Computed values

According to PBEsol0, monoclinic nickel(II) tungstate (+1% biaxial strain in the (001) plane) (remark: not the ground state) has a magnetic moment per atom of 0.33 μB/atom. According to DFT-r2SCAN, Cr₃WSb₈ (P422, tetragonal) (-1.2% biaxial strain in the (110) plane) has a magnetic moment per atom of 0.79 μB/atom. According to PBEsol+SOC, Ag₃Co (I4/mmm, tetragonal) (remark: not the ground state) has a magnetic moment per atom of 0.42 μB/atom. According to DFT-r2SCAN, CrPt5 (P4/mmm) has a magnetic moment per atom of 0.39 μB/atom.